First-principles data

MgCdZn2S4 in R3m, point defect P_{S} (next to 1 Mg and 3 Zn), x_P = 6.25%
functional: PBE
remark: doubtful: the moment doesn't fit the electron count, so bands are partly filled on this k-mesh
total spin moment ms of the cell: 0.560 μ_B
largest local magnetic moment (spin contribution): 0.116 μ_B

MgZn4S4Se in R3m
functional: PBEsol+D3
average electron effective mass: 0.17 m0

Cd4Se3S in P-43m, neutral point defect V_{Se}, 32-atom cell, chemical potentials of the pure elements
functional: PBEsol
formation energy: 2.80 eV

PbGeSi14 in P-42m, point defect Al_{Si} (site 5 of 5), substituted fraction x = 1/28
functional: PBE
a-axis length: 5.556 Å
cell length c: 11.33 Å
average bond length at the dopant site (4 nearest neighbors): 2.475 Å
per-atom volume change ΔV/V0: 0.768 %

CuSe2(0 1 0) surface in Pnnm, 9.2 Å thin film
functional: PBEsol
surface energy per unit area: 0.25 J/m^2

B20 MnSi
functional: PET-OMat-S (machine-learned potential)
formation energy: -0.49 eV atom⁻¹
measured: formation enthalpy -58.62 kJ/mol

Ni2GaSb(1 0 0) surface in Pmn21, 5.5 Å thin film
functional: PET-OMat-S (machine-learned potential)
surface energy per unit area: 1.11 J/m^2

HgTe(1 0 0) surface in I-4m2, 14.7 Å thin film
functional: PBEsol
electron work function: 4.57 eV
measured: HgTe (F-43m): work function 5.9 eV

Ta2VSi6(0 0 1) surface in C222, 13.0 Å thin film
functional: PBEsol
mean nearest-neighbor separation: 2.522 Å
film thickness t from the outermost nuclear positions: 10.84 Å
shortest interatomic distance d_min: 2.488 Å

TiSi, film with its surfaces parallel to the (001) planes, ca. 10 Å thick
functional: LDA
a-axis length: 3.590 Å
cell parameter along the b axis: 6.402 Å
mean nearest-neighbor separation: 2.429 Å
separation of the outermost nuclei along the surface normal: 9.039 Å

HfZrO4 in Pc, (010) surface, 10.1 Å film
functional: LDA
remark: doubtful: it includes the strain energy of another functional's geometry
surface energy per unit area: 2.19 J/m^2

hexagonal GeSb4Te7, point defect Bi_{Sb} (site 2 of 2), substituted fraction x = 1/16
functional: optB86b-vdW
remark: doubtful: it includes the strain energy of another functional's geometry
ΔE_sub: -0.24 eV

ZnInAlS4 in R3m
functional: PBE+D3
calculated maximum gap around the Fermi energy: 1.328 eV
calculated energy of the lowest unoccupied state relative to the highest occupied state: 1.328 eV

HfTiC2 in P4/mmm, point defect Mn_{Ti}, x_Mn = 12.5%
functional: PBEsol
density of states within about 0.4 eV of the Fermi energy: 0.177 states/eV per atom
spin polarisation of the electronic states near the Fermi level: 2.71 %
total spin moment ms of the cell: 2.703 μ_B
largest local magnetic moment (spin contribution): 2.392 μ_B

Nb2RuPt(1 1 0) surface in P4/mmm, 8.1 Å thin film
functional: rev-vdW-DF2
remark: doubtful: it includes the strain energy of another functional's geometry
surface energy per unit area: 2.64 J/m^2

hexagonal VB2
functional: PBEsol
density of states within about 0.4 eV of the Fermi energy: 0.399 states/eV per atom

InGaAlN3 in Cm
functional: PET-MAD-S 1.6 (machine-learned potential)
average volume per atom: 12.3 Å³ per atom

Nb6CN2 in P-31m
functional: PET-OMat-S (machine-learned potential)
formation energy: -0.74 eV atom⁻¹

K2PdBr3Cl in Amm2
functional: revPBE
enthalpy of mixing ΔH_mix from the P4/mmm end members K2PdCl4 and K2PdBr4: 0.578 meV per atom

Hf3Co2Si3 in Cmcm
functional: SevenNet-l3i5 (machine-learned potential)
average volume per atom: 15.2 Å³ per atom

Ti2Mo2C3 in R3m
functional: PBEsol
density of states within about 0.4 eV of the Fermi energy: 0.503 states/eV per atom

AlGa3P4 in P-43m
functional: GW (G0W0@PBEsol)
calculated band gap: 2.05 eV

W3MoN4 in Pmn21
functional: PET-OMat-S (machine-learned potential)
formation energy: -0.26 eV atom⁻¹

Ge3Si3N8 in P-6, neutral point defect Ge_{i}, 28-site supercell
functional: PBE
largest atomic shift in the host crystal: 0.085 Å